First-principles data

When an isolated pair of neutral Na and Au atoms (lowest electronic state found, head-on collision, by centre-of-mass energy) is calculated with scalar-relativistic CCSD(T) (remark: not checked against measurements; less sure, as one determinant describes the pair poorly), the r_min at 30 eV is 1.290 Å. We ran r2SCAN ΔSCF on r2SCAN+rVV10 geometries on an F atom (in C4HF5; bonded to C; F-C 1.39 Å; one of 3 alike) of reacted hexafluorobutadiene (split into C4HF5 (with H from the slab, on N) and F (with no bond to the surface)) on AlN(0001) with 0.75 ML NH2 and 0.25 ML NH3 together capping every top Al atom (1.00 nm⁻² coverage) (remark: not checked against measurements; the slab has an unscreened polarization field; other products may be lower) and found that its F 1s core-level shift relative to F bonded to C in gas-phase C4F6 (heavy-atom neighbor at 1.31 Å) is -4.59 eV, its initial-state part of the F 1s shift (relative to F bonded to C in gaseous C4F6, 1.31 Å from its heavy neighbour) is -3.09 eV and its final-state (screening) part of the F 1s shift (relative to F bonded to C in gaseous C4F6, 1.31 Å from its heavy neighbour) is -1.50 eV. When gaseous Rh(PF3) (name: (trifluorophosphine)rhodium) is calculated with ωB97M-V without VV10//ωB97X-D3(BJ), the μ_tot is 3.79 D. We ran r2SCAN on HSE06 geometries on Al on Hf's site next to N on O's site in monoclinic HfO2 (P21/c) (charge -1, spin 1/2, on the O site with 3 Hf at a mean 2.08 Å, about C1 symmetry, nucleus: O with 3 Hf at 2.03 to 2.14 Å, 2.95 Å from the atom with the most spin) (remark: this charge is never the stable one) and found that its ¹⁷O quadrupole coupling constant is -0.57 MHz and its net spin within the atom's Voronoi cell is 0.024 electrons. When the gas-phase dissociation Mo(cod) → Mo + cod (cod: 1,5-cyclooctadiene) is calculated with r2SCAN-D4//ωB97X-D3(BJ) (remark: not checked against measurements), the bond dissociation energy at 0 K is 1.79 eV. When one N atom replacing one O atom in amorphous In-Ga oxide (In:Ga atomic ratio 1:1) (on O site, pre-defect bond distances to Ga/In/In = 1.81/2.05/2.21 Å) is calculated with HISS (remark: a learned potential made the glass; not checked against measurements, and a related check on crystals missed; a single hole may be bound too weakly; one site in one model), the effective Hubbard correlation energy U of the defect is 0.21 eV. When CCHCO adsorbed on Rh(211) is calculated with rev-vdW-DF2, the smallest bond length between C of the adsorbate and Rh of the surface is 1.98 Å, the longest C-C bond length in the adsorbate is 1.47 Å, the C-H bond length of the adsorbed species is 1.10 Å and the C-O bond length of the adsorbed species is 1.21 Å. When the aqueous oxidation of the Si-H bond of SiH(SiH3)2-H (a cluster model of silicon) by HO2⁻ (3 further explicit waters, etchant at 1 mol/L, multistep oxidation) is calculated with r2SCAN-D4/SMD//B3LYP-D4 (remark: this method missed its lab check; the change with temperature is unreliable), the log10 of the pseudo-first-order Eyring rate constant per bond in s⁻¹ at 80 °C and 1 mol/L etchant is 5.8. We ran HSE06 hybrid DFT on a Fe(Ti) center in rutile TiO2 (P4_2/mnm) (charge 0, spin 2, about D2h symmetry, nucleus: Fe with 6 O at 1.87 to 2.06 Å, part of the defect and with the most spin) (remark: transition-metal guests' couplings missed their lab check; the orbital term is left out, and may be large) and found that its principal value of A(⁵⁷Fe) closest to zero is -7.92 MHz, its ⁵⁷Fe hyperfine principal value of intermediate magnitude is -17.9 MHz, its ⁵⁷Fe hyperfine A-tensor principal value (largest in magnitude) is -18.3 MHz and its core-polarization contribution to the ⁵⁷Fe isotropic hyperfine coupling constant is -31.1 MHz. We ran rev-vdW-DF2//r2SCAN+rVV10 on SnCl4 adsorbed on amorphous Al2O3 with 7.2 OH per nm² (coverage 0.90 per nm², intact) (remark: not checked against measurements; one small patch, and a learned potential made the glass; the surface is metastable, as it has a lower form) and found that its E_slab+ads − E_slab − E_ads,free is -1.24 eV. When an In atom (with a share of the trapped electrons; neighbours O at 2.14, 2.28 and 2.50 Å; nearest metal Zn at 2.94 Å; 2.51 Å from the defect) at an O vacancy holding one H (charge -1; as H on metal; the missing O was bonded to 1 In, 1 Ga and 1 Zn; nearest metals Ga at 1.8 Å, Zn at 2.0 Å, In at 2.5 Å, Zn at 3.0 Å and Zn at 3.3 Å) in amorphous In-Ga-Zn oxide (In:Ga:Zn = 2:1:2) is calculated with HSE06 ΔSCF on r2SCAN geometries (remark: not checked against measurements; a learned potential made the glass; it may ionize in a larger cell; metals trap two of the electrons, and in HSE06 such forms are almost never as stable as charge +1; includes a lasting rearrangement of the glass; without the cell's charged background, about 0.2 eV higher per unit of positive charge), the In 3d XPS binding energy shift vs. the mean over In atoms in the defect-free film is -0.77 eV. We ran r2SCAN+rVV10//rev-vdW-DF2 on SiHCl2* → SiHCl* + Cl* on Si-terminated HfSi(210) (b < c < a) (remark: the same calculation in rev-vdW-DF2 missed its lab check) and found that its forward activation barrier from the adsorbed reactant is 0.16 eV. We ran scalar-relativistic PBE0 on a free pair of neutral phosphorus and lanthanum atoms (lowest state found, classical two-body scattering using the repulsive portion of V(R), COM collision energy) (remark: not checked against measurements) and found that its elastic momentum-transfer cross section Q_m at 100 eV is 4.59 Å², its elastic momentum-transfer cross section Q_m at 300 eV is 2.70 Å², its elastic momentum-transfer cross section Q_m at 1000 eV is 1.32 Å² and its elastic momentum-transfer cross section Q_m at 3000 eV is 0.632 Å². When an O atom (bonded to C, and to Si of the surface) of intact adsorbed CF3COOH on pristine (010) facet of Pnma NiSi (smallest lattice constant b) (0.89 nm⁻² coverage) is calculated with r2SCAN ΔSCF on r2SCAN+rVV10 geometries (remark: not checked against measurements; the thin slab distorts; the surface is metastable, as it has a lower form; at best metastable, as a reacted form is lower), the O 1s binding energy plus the adsorbate-free surface's work function minus the 1s binding energy of O bonded to C in gaseous CF3COOH is -2.84 eV, the initial-state contribution to the O 1s core-level shift relative to O bonded to C in gas-phase CF3COOH, with the work function of the adsorbate-free surface added is 0.32 eV and the final-state relaxation contribution to the O 1s chemical shift from oxygen bonded to carbon in the free CF3COOH molecule, vacuum-referenced by adding the adsorbate-free surface's work function is -3.16 eV. We ran GGA-PBEsol on Ag(i) migration in ordered Hf0.5Zr0.5O2 (Pc) (an ordered alloy, path: the lowest for long-range travel along one line, charge +1) (remark: not checked against measurements) and found that its migration energy barrier is 1.20 eV. We ran r2SCAN + transition-state theory with r2SCAN vibrations on ruthenium silicide (Ru2Si) (Pnma) (Ru-rich by 0.2 at.%) (remark: this method missed its lab check on diffusion in compounds; a lower path may exist) and found that its activation energy for net-transport (non-tracer) diffusion of Si along the c axis at 300 °C is 4.57 eV, its log10 D_Si (cm²/s) at 100 °C, ∥ c, net transport, not tracer is -59.3, its log10 D_Si (cm²/s) at 300 °C, ∥ c, net transport, not tracer is -38.0, its log10 D_Si (cm²/s) at 400 °C, ∥ c, net transport, not tracer is -32.0, its pre-exponential factor of the net-transport (non-tracer) diffusion coefficient of Si along the c axis is 200 cm²/s and its activation volume ΔV* of the net-transport diffusion coefficient of Si along c (not the tracer coefficient) is 0.57 atomic volumes. We ran ωB97M-V//ωB97X-D3(BJ) on the gas-phase dissociation Hf(NMe2)2(OMe)⁺ → Hf(NMe2)2⁺ + OCH3 (remark: not checked against measurements) and found that its fragmentation energy at 0 K is 5.26 eV. When AlH2(CH3) adsorbed on Al/Co-terminated CoAl(110) is calculated with rev-vdW-DF2, the smallest bond length between Al of the adsorbate and Co of the surface is 2.35 Å, the shortest Al_ads–Al_surf distance is 2.81 Å, the smallest bond length between H of the adsorbate and Co of the surface is 1.53 Å, the Al-C bond length of the adsorbed species is 1.95 Å, the C-H bond length of the adsorbed species is 1.10 Å and the r_max(Al–H), adsorbate-internal bonds is 2.02 Å. We ran scalar-relativistic Hartree-Fock on a free pair of neutral aluminum and vanadium atoms (lowest-energy state found, zero impact parameter, as a function of c.m. collision energy) (remark: not checked against measurements) and found that its r_min at 1 eV is 2.173 Å, its r_min at 3 eV is 1.876 Å, its r_min at 10 eV is 1.519 Å, its r_min at 30 eV is 1.211 Å, its r_min at 100 eV is 0.919 Å and its r_min at 300 eV is 0.657 Å. When Al(CH3)3 adsorbed on Al-terminated θ-CuAl2(001) precovered with 2.2 hfac per nm² (1.83 nm² cell, hfac: hexafluoroacetylacetonate) is calculated with r2SCAN+rVV10//rev-vdW-DF2 (remark: the same calculation in rev-vdW-DF2 missed its lab check on clean surfaces; the layer rearranges into a lower form than its reference; the search may have missed a lower arrangement of the layer; the clean surface's cell may differ in width; it binds differently on the clean surface), the shift in adsorption energy vs. the clean surface (positive if weaker) is 0.50 eV. When an O atom (in C4CoO4; bonded to C, and to Si of the surface) of reacted Co2(CO)8 (split into 2 × C4CoO4 (on Co and Si)) on adsorbate-free (111) surface of CoSi2 with Si/Co/Si as its top three atomic layers (0.91 nm⁻² coverage) is calculated with RPBE ΔSCF on r2SCAN+rVV10 geometries (remark: its lab check passed, but had no case like this; other products may be lower), the O 1s core-electron binding energy (CEBE) from E_F on a scale anchored to one measured line is 532.17 eV. We ran B2GP-PLYP-D3(BJ)//ωB97X-D3(BJ) on the gas-phase dissociative ionization e⁻ + Ti(OMe)3(SMe) → Ti(OMe)2(SMe) + OCH3⁺ (rearranged) + 2 e⁻ (remark: not checked against measurements) and found that its thermochemical threshold at 0 K is 11.44 eV. When an isolated slab with 6 metal-atom layers built from bulk non-polar Pbcn ZrO2 in the (010) orientation (5.0 x 5.6 x 5.2 Å reference cell for hkl, uncovered surfaces) is calculated with PBEsol on r2SCAN+rVV10 geometries (remark: not checked against measurements; the Pbcn crystal isn't quite a minimum; the film left that phase as it relaxed, and what it became depends on the search), the surface excess energy per unit area relative to the parent crystal, averaged over both sides is 1.116 J/m², the excess energy over the monoclinic bulk crystal (space group P21/c) is 462.1 meV per cation and the magnitude of the vacuum-level step across the film is 0.00 eV. We ran ωB97M(2)//PBE0-D3(BJ) on the gas-phase reaction ZrF(NMe2)3 → ZrF(NMe2)2 + NMe2 (remark: not checked against measurements) and found that its bond dissociation energy at 298 K (as an enthalpy) is 371.2 kJ mol⁻¹. When the RuHCl3···BH2Cl product complex formed by gas-phase ligand exchange between RuCl4 and BH3 (singlet state) is calculated with ωB97X-D3(BJ), the length of the additional Ru-B bond between the two reactants is 2.19 Å, the Ru–B Mayer BO (additional inter-reactant bond) is 0.53, the length of the additional Ru-H bond between the two reactants is 1.72 Å, the Ru–H Mayer BO (additional inter-reactant bond) is 0.37 and the total Hirshfeld charge of the reactant 1 fragment is 0.00 e. When an H atom (of a hydroxyl; nearest O at 0.971 and 1.96 Å; its O has In at 2.20 Å (which has 5 O), In at 2.22 Å (6 O), In at 2.25 Å (5 O)) at interstitial H (charge -1; as a hydroxyl; nearest metals In at 2.4 Å, In at 2.5 Å, In at 2.5 Å, In at 2.6 Å and In at 3.1 Å) in amorphous oxide with a metal composition of In:Ga:Zn = 10:1:1 is calculated with r2SCAN meta-GGA (remark: such values missed their lab check, which had only other elements; a learned potential made the glass; it may ionize in a larger cell; metals trap two of the electrons, and in HSE06 such forms are almost never as stable as charge +1; includes a lasting rearrangement of the glass), the NQCC C_Q for ²H is 0.276 MHz and the quadrupolar asymmetry is 0.04. We ran r2SCAN+rVV10//rev-vdW-DF2 on the reaction CH3CO* → CH2CO* + H* on Ir(111) precovered with 15.5 Zn per nm² (1.03 nm² cell) (remark: the same calculation in rev-vdW-DF2 missed its lab check on clean surfaces' barriers) and found that its forward activation barrier from the adsorbed reactant is 1.66 eV, its E_a,rev (from separately adsorbed products) is 0.69 eV and its ΔE_TS relative to the clean surface (gas-phase reference for both) is 2.33 eV. When the exchange reaction WCl5(g) + SiH(CH3)3(g) → WHCl4(g) + SiCl(CH3)3(g) is calculated with PW6B95-D3(BJ)//ωB97X-D3(BJ) (remark: not checked against measurements; strong spin-orbit coupling is left out), the doublet TS enthalpy relative to isolated reactants (T = 298 K) is 18.4 kJ mol⁻¹. We ran vdW-DF2 on H2O on an initially clean (100) surface of TiC (undissociated, 0.82 molecules/nm²) (remark: the same calculation in r2SCAN+rVV10 missed its lab check) and found that its E_slab+ads − E_slab − E_ads,free is -0.54 eV. When the reaction LaH* + F* + SiH4(g) → LaH2* + SiH3F(g) at a top La atom (originally bonded to 9 F) on LaF3(0001) (simulation cell with a 1.33 nm² cross-section parallel to the surface) is calculated with r2SCAN+rVV10 (remark: not checked against measurements), the reaction energy of ligand uptake is 1.32 eV. When the gas-phase dissociative ionization e⁻ + FCN → CN⁺ + F + 2 e⁻ (parent molecule: cyanogen fluoride) is calculated with B2GP-PLYP-D3(BJ)//ωB97X-D3(BJ) (remark: this method's mean absolute error is over its lab check's limit), the thermochemical threshold at 0 K is 19.36 eV. When gaseous ZrF2(NMe2) (name: (dimethylamido)difluorozirconium) is calculated with ωB97X-D3(BJ), the Zr partial atomic charge (Hirshfeld) is 0.71 e, the Hirshfeld charge on each F atom is -0.30 e, the Hirshfeld charge on the NMe2 ligand is -0.10 e, the Zr Hirshfeld spin population is 0.96, the per-atom F Hirshfeld spin population is 0.01 and the Hirshfeld spin pop. on NMe2 is 0.02.